Calculated properties

According to r2SCAN, the AgHf2(PO4)3(11-26) surface (space group R-3c) (remark: perhaps lowered by a distortion) has a γ_surf of 1.10 J m⁻².
At the PBEsol level, the Ti3V2Ge3(0001) surface (space group P63/mcm) shows a γ_surf of 2.21 J m⁻².
According to r2SCAN, the (10-11) facet of molybdenum mononitride (MoN) (space group P63/mmc) has a γ_surf of 2.14 J m⁻².
At the r2SCAN level, the eta2-CuAl(20-1) surface (space group C2/m) shows a γ_surf of 1.50 J m⁻².
According to r2SCAN, the (111) surface of ZrCuGe2 (space group P4/nmm) has a γ_surf of 1.48 J m⁻².
According to r2SCAN, the (130) surface of SrCa2O3 (space group Immm) has a γ_surf of 0.70 J m⁻².
At the r2SCAN level, the KBiF4(101) surface (space group P4/mmm) shows a γ_surf of 0.27 J m⁻².
At the r2SCAN level, the Zr6Cu16Al7(111) surface (space group Fm-3m) shows a γ_surf of 2.01 J m⁻².
At the r2SCAN level, the Y2Ga7(20-21) surface (space group P-3m1) shows a γ_surf of 0.71 J m⁻².
At the r2SCAN level, the Ba3Y4O9(01-15) surface (space group R32) shows a γ_surf of 1.02 J m⁻².
At the r2SCAN+rVV10 level, the B2AsP(116) surface (space group I-42d) (remark: may be polar) shows a γ_surf of 2.06 J m⁻².
At the r2SCAN+rVV10 level, the defect chalcopyrite zinc gallium telluride(110) surface (remark: may be polar) shows a γ_surf of 0.56 J m⁻².
At the r2SCAN level, the Y3ThN4(201) surface (space group Cmmm) shows a γ_surf of 1.09 J m⁻².
According to r2SCAN, the LiNpSb2(102) surface (space group P4/nmm) has a γ_surf of 0.74 J m⁻².
According to r2SCAN, the Nb2Mo(103) surface (space group I4/mmm) has a γ_surf of 2.54 J m⁻².
According to r2SCAN, the NaCdAlF6(001) surface (space group Pnma) has a γ_surf of 0.58 J m⁻².
According to r2SCAN, the MgZn4Se5(312) surface (space group I-4) has a γ_surf of 0.45 J m⁻².
According to r2SCAN, the ZrFe6Ga6(101) surface (space group Immm) has a γ_surf of 1.79 J m⁻².
According to r2SCAN, the (10-11) surface of alpha-quartz-type GaAsO4 (space group P3121) has a γ_surf of 0.95 J m⁻².
At the r2SCAN level, the (110) surface of KCaAl2F9 (space group C2221) shows a γ_surf of 0.72 J m⁻².
At the r2SCAN level, the (116) surface of PrPd2Si2 (space group I4/mmm) shows a γ_surf of 1.41 J m⁻².
According to r2SCAN, the (11-26) surface of MgZrO3 (space group R3c) has a γ_surf of 1.78 J m⁻².
At the r2SCAN level, the Er2MgSi2(301) surface (space group P4/mbm) shows a γ_surf of 1.48 J m⁻².
At the r2SCAN level, the BaPbF4(100) surface (space group P4/mmm) shows a γ_surf of 0.35 J m⁻².